DFT results

DFT (PBE) run on Zn4SSe2Te (space group I-4, #82), +1.5% uniaxial strain along [100] finished: volume = 24.2 Å³/atom